r2SCAN run on Li2BeSiS4 [I-4, No. 82] finished: magnetic moment = 0.00 μ_B/atom
r²SCAN+rVV10 run on AsTe [Fm-3m, No. 225] finished: magnetic moment = 0.00 μ_B/atom
r2SCAN run on BaCeAu4Ge4 [P4mm, No. 99] (remark: the magnetic order is undecided) finished: magnetic moment = 0.00 μ_B/atom
r2SCAN run on MnWO4 [P2/c] finished: magnetic moment = 0.00 μ_B/atom
r2SCAN run on PbLu2S4 [Pnma, No. 62] finished: magnetic moment = 0.00 μ_B/atom
r²SCAN+rVV10 run on AlSb2S4Br [C2/m, No. 12] finished: magnetic moment = 0.00 μ_B/atom
r2SCAN run on ThRu2B2 [Fddd] finished: magnetic moment = 0.00 μ_B/atom
r2SCAN run on Nb2RuB2 [P4/mnc, No. 128] finished: magnetic moment = 0.00 μ_B/atom
r2SCAN run on RbSc5Te8 [C2/m, No. 12] finished: magnetic moment = 0.00 μ_B/atom
r2SCAN run on Na2PtH6 [Fm-3m] finished: magnetic moment = 0.00 μ_B/atom
r2SCAN run on InNbS2 [P-6m2, No. 187] finished: magnetic moment = 0.00 μ_B/atom
r2SCAN run on IrO2 [P42/mnm] finished: magnetic moment = 0.00 μ_B/atom
r²SCAN+U run on K3MoF6 [Fm-3m] (remark: the magnetic order is undecided) finished: magnetic moment = 0.30 μ_B/atom
PBEsol run on Nb6PdPt [Pm-3, No. 200] finished: magnetic moment = 0.00 μ_B/atom
r2SCAN run on Ba5OS4 [I4, No. 79] finished: magnetic moment = 0.00 μ_B/atom
r2SCAN run on HfTiO4 [P2_12_12, No. 18] finished: magnetic moment = 0.00 μ_B/atom
r2SCAN run on LiCN [Pnma, No. 62] finished: magnetic moment = 0.00 μ_B/atom
r²SCAN+rVV10 run on RbCu2I3 [Cmcm] finished: magnetic moment = 0.00 μ_B/atom
r2SCAN run on ZrSb12O20 [I23, No. 197] finished: magnetic moment = 0.00 μ_B/atom
r²SCAN+rVV10 run on Ag3SbTe3 [Pnma] finished: magnetic moment = 0.00 μ_B/atom
r2SCAN run on Ag2AsSe3 [P-1, No. 2] finished: magnetic moment = 0.00 μ_B/atom
r2SCAN run on ScFe4Ge2 [P42/mnm] finished: magnetic moment = 0.00 μ_B/atom
rev-vdW-DF2 run on AlGeSe [R-3m, No. 166] finished: magnetic moment = 0.00 μ_B/atom
r2SCAN run on Y3O [R-3c, No. 167] finished: magnetic moment = 0.00 μ_B/atom